With PBEsol, we obtain for tetragonal Rh2NiZn4 in I4/mmm, #139 an E_form of -0.31 eV per atom.

With HSE12s, we obtain for MgCdRh2N2 in P4/mmm a calculated electronic band gap of 0.00 eV.

Calculations on chalcopyrite magnesium germanium arsenide (at 1.5 GPa) with MACE-MPA-0 (machine-learned potential) yield a lowest zone-center optical phonon frequency (negative if imaginary) of 56.46 cm-1.

With PET-OMAD-S (machine-learned potential), we obtain for orthorhombic Au2TeS in Cmc21, #36 an E_form of 0.10 eV per atom.